Computed values

According to OFR2, Sb3SeS2 [P1] (remark: doubtful: it includes the strain energy of another functional's geometry) has a SbSe–SbS mixing energy (Imm2 endmembers as reference) of 3.428 meV per atom.